Calculated properties

CaTlSCl, atomically thin sheet, 180°-twisted bilayer, Tl-on-S stacking / rev-vdW-DF2 / binding energy of the two layers: 0.168 J/m²
Te2As2S, sheet, two layers, parallel, Te over As / rVV10 / binding energy of the two layers: 0.405 J/m²
Po2Bi2S, atomically thin sheet, two monolayers stacked with a 180° twist, polonium above polonium / r2SCAN+D3(BJ) / binding energy of the two layers: 0.225 J/m²
LuOBr, atomically thin sheet, bilayer, parallel stacking, Br over Lu / r2SCAN+D3(BJ) / binding energy of the two layers: 0.250 J/m²